At the PBEsol level, HoMn2 (Fd-3m) shows an a-axis lattice constant of 7.033 Å, a calculated density of 10.49 g cm⁻³ and a mean nearest-neighbor separation of 2.630 Å.
According to r2SCAN, tetragonal barium platinum copper germanide (Ba2Pt4CuGe3) (P-4m2) has a ΔEf of -0.7 eV per atom.
At the BLYP level, tetragonal ordered PbS0.4Se0.2Te0.4 (I4mm) (remark: doubtful: it includes the strain energy of another functional's geometry) shows a ΔEf of -0.5 eV per atom.
At the HSE06 level, trigonal PdNi4Cu4In3 intermetallic (P3m1) (at 3 GPa) shows a computed VBM–CBM gap of 0.0 eV.
At the r2SCAN level, Y3CoTe (P21/m) shows a N(E) within ~0.2 eV of EF of 0.633 states/eV per atom.
According to PBE0, trigonal Ga3In4BN8 (P3m1) has a computed direct gap Eg,dir of 1.888 eV.
At the r2SCAN+rVV10 level, monoclinic tantalum titanium platinum selenide (TaTiPtSe6) (Cm) (at 1 GPa) shows an a-axis lattice constant of 13.37 Å, a unit-cell parameter b of 3.581 Å, a cell length c of 8.609 Å, a calculated density of 7.547 g cm⁻³, a mean nearest-neighbor separation of 2.517 Å and a minimum first-shell distance around Ti of 2.520 Å.
According to HSE06, tetragonal ScZr4TiPb4 intermetallic (P4/m) has a bulk modulus B0 of 101 GPa.
According to PBEsol, cubic rubidium silver bismuth bromide (Rb2AgBiBr6) (Fm-3m) (+2% uniaxial strain along [111], other dimensions held) has a computed VBM–CBM gap of 1.1 eV.
At the CHGNet 0.3.0 (machine-learned potential) level, La4Zn4Al3In (Pm) (-1.5% uniaxial strain along [100]) shows a strain energy per atom of 0.315 meV per atom and an applied uniaxial stress (σ > 0 for tension) of -0.281 GPa.
At the PBEsol level, monoclinic Mn3Pd4 intermetallic (C2/m) (remark: not the ground state) shows a polycrystalline longitudinal elastic wave velocity vl of 4.767 km s⁻¹, a polycrystalline transverse sound velocity of 2.357 km s⁻¹ and a θD from elastic constants of 323.1 K.
At the vdW-DF3-opt1 level, Hf2Pd2GaBi (P-4m2) shows a Hill-averaged shear modulus GH of 50.77 GPa, an E_Hill of 134.6 GPa, an elastic constant C11 of 204.9 GPa, an elastic constant C12 of 78.23 GPa and an elastic constant C13 of 101.7 GPa.
According to rev-vdW-DF2, monoclinic WSn2S3Te2Se (Cm) has a volume per atom of 26 Å^3/atom.
At the PBEsol level, rhombohedral ordered AlAs0.875Sb0.125 (R3) shows an elastic constant C33 of 128.9 GPa, an elastic constant C44 of 39.54 GPa, a median energy of optical excitations of 3.249 eV, a ν (Hill average) of 0.255, an empirically estimated Vickers hardness of 6.096 GPa and a polycrystalline longitudinal elastic wave velocity vl of 5.441 km s⁻¹.
At the HSE03 level, body-centered cubic Li shows a N(E) within ~0.2 eV of EF of 0.422 states/eV per atom and a ⟨vF⟩ of 9.593 10⁵ m/s.
According to r2SCAN, Ge3Si3N8 (R3) (-3% uniaxial strain along [0001]) has a volume per atom of 10 Å^3/atom.